Simulation summary

beta-N$_{4}$Sn$_{3}$ (P6$_{3}$/m) by PET-OMat-S (machine-learned potential) -> lowest optical phonon frequency at Γ (imaginary shown as negative) -149.0 cm-1
IOY (P4/nmm) by PBE+D3(BJ) -> lowest optical phonon frequency at Γ (imaginary shown as negative) 55.23 cm-1, ε$_{∞}$ (isotropic average) 4.938, mean long-wavelength refractive index 2.222, birefringence (n$_{e}$ − n$_{o}$) -0.192
Sb2Se2Te (R-3m), -1.5% uniaxial strain along [1-100] by PBE+D3(BJ) -> lowest optical phonon frequency at Γ (imaginary shown as negative) 58.17 cm-1
AuBr (P42/ncm), -4.5% uniaxial strain along [100] by vdW-DF-cx -> lowest optical phonon frequency at Γ (imaginary shown as negative) 15.83 cm-1
ScInN2 (R-3m), +3% biaxial strain in the (10-10) plane, other dimensions held by PBEsol -> lowest optical phonon frequency at Γ (imaginary shown as negative) 96.74 cm-1
ordered SnZr$_{0.5}$Ti$_{0.5}$O$_{3}$ (P4mm) by SevenNet-l3i5 (machine-learned potential) -> lowest optical phonon frequency at Γ (imaginary shown as negative) -99.77 cm-1
ordered MoS$_{0.5}$SeTe$_{0.5}$ (P3m1), +0.8% biaxial strain in the (0001) plane by PBE+D3(BJ) -> lowest optical phonon frequency at Γ (imaginary shown as negative) 31.52 cm-1
ordered Ga$_{0.5}$Al$_{0.5}$P$_{0.5}$Sb$_{0.5}$ (Pmm2), -2% biaxial strain in the (010) plane by PBEsol -> lowest optical phonon frequency at Γ (imaginary shown as negative) 65.87 cm-1
ordered Ge$_{0.25}$Si$_{0.75}$ (R3m), -1.5% biaxial strain in the (0001) plane by PET-OMat-S (machine-learned potential) -> lowest optical phonon frequency at Γ (imaginary shown as negative) 93.91 cm-1
O$_{6}$PbRuSrZr (Pmmm) by SevenNet-0 (machine-learned potential) -> lowest optical phonon frequency at Γ (imaginary shown as negative) -198.6 cm-1
Cs2KYF6 (Fm-3m) by LDA -> lowest optical phonon frequency at Γ (imaginary shown as negative) -69.05 cm-1, ε$_{∞}$ (isotropic average) 2.342, mean long-wavelength refractive index 1.530, birefringence (n$_{e}$ − n$_{o}$) 0.000
O$_{3}$PbSn (Amm2), +0.75% biaxial strain in the (010) plane by LDA -> lowest optical phonon frequency at Γ (imaginary shown as negative) -70.66 cm-1
ordered GaP$_{0.75}$As$_{0.25}$ (P$\bar{4}$m2), -2.4% biaxial strain in the (001) plane by PBEsol -> lowest optical phonon frequency at Γ (imaginary shown as negative) 69.24 cm-1
Ba$_{2}$O$_{6}$SnTi (Fm$\bar{3}$m), +2.4% biaxial strain in the (001) plane by rigid-ion Morse (force field) -> lowest optical phonon frequency at Γ (imaginary shown as negative) 117.7 cm-1
CuAu-ordered GaP$_{0.5}$As$_{0.5}$ by PBEsol -> lowest optical phonon frequency at Γ (imaginary shown as negative) 85.25 cm-1
Y2SSe2 (P-6m2) by PBEsol -> lowest optical phonon frequency at Γ (imaginary shown as negative) -67.27 cm-1, ε$_{∞}$ (isotropic average) 6.448
hcp Ag (P6$_{3}$/mmc) by optB88-vdW -> lowest optical phonon frequency at Γ (imaginary shown as negative) 76.12 cm-1
MgNb$_{2}$O$_{6}$ (Cmmm) by SevenNet-0 (machine-learned potential) -> lowest optical phonon frequency at Γ (imaginary shown as negative) -118.8 cm-1
marcasite FeTe$_{2}$, -1% uniaxial strain along [010] by PET-OMat-S (machine-learned potential) -> lowest optical phonon frequency at Γ (imaginary shown as negative) 98.71 cm-1
half-Heusler BiNiY by PET-OMAD-S (machine-learned potential) -> lowest optical phonon frequency at Γ (imaginary shown as negative) 148.0 cm-1
ordered GeS$_{0.5}$Se$_{0.5}$, sheet, +4% uniaxial strain along a shortest lattice vector, other dimensions held by LDA -> lowest optical phonon frequency at Γ (imaginary shown as negative) 62.16 cm-1
3R graphite (C) by GFN1-xTB (tight binding) -> lowest optical phonon frequency at Γ (imaginary shown as negative) 764.1 cm-1
InAlO3 (P63/mmc), +2% biaxial strain in the (10-10) plane by PET-OMAD-S (machine-learned potential) -> lowest optical phonon frequency at Γ (imaginary shown as negative) 87.16 cm-1
AsF$_{6}$Li (R$\bar{3}$), on the lattice of LiPF6 by PBEsol -> lowest optical phonon frequency at Γ (imaginary shown as negative) 118.8 cm-1, ε$_{∞}$ (isotropic average) 2.141, mean long-wavelength refractive index 1.463, birefringence (n$_{e}$ − n$_{o}$) 0.002
SbScSeTe$_{2}$, sheet, on the lattice of AsSbSeTe2 by PBE -> lowest optical phonon frequency at Γ (imaginary shown as negative) 36.50 cm-1
cuprite (Cu$_{2}$O), -0.75% biaxial strain in the (001) plane by PET-OMat-S (machine-learned potential) -> lowest optical phonon frequency at Γ (imaginary shown as negative) 46.84 cm-1
ordered Mg$_{0.5}$Hg$_{0.5}$Se$_{0.5}$Te$_{0.5}$ (R3m), -4.5% uniaxial strain along [1-100], other dimensions held by MACE-MPA-0 (machine-learned potential) -> lowest optical phonon frequency at Γ (imaginary shown as negative) 32.31 cm-1
OPtS (P4/nmm) by PBEsol -> lowest optical phonon frequency at Γ (imaginary shown as negative) -358.6 cm-1
PZr (P6$_{3}$/mmc), on the lattice of ZrAs by PBEsol -> lowest optical phonon frequency at Γ (imaginary shown as negative) 92.90 cm-1
As$_{3}$Mg$_{3}$V$_{2}$ (R32) by PET-OMat-S (machine-learned potential) -> lowest optical phonon frequency at Γ (imaginary shown as negative) -54.28 cm-1
ordered CuSe$_{0.5}$Te$_{0.5}$ (P$\bar{6}$m2), +0.8% uniaxial strain along [0001] by PBEsol -> lowest optical phonon frequency at Γ (imaginary shown as negative) 91.64 cm-1
Al$_{3}$AuLa (I4mm) by PBE -> lowest optical phonon frequency at Γ (imaginary shown as negative) 78.66 cm-1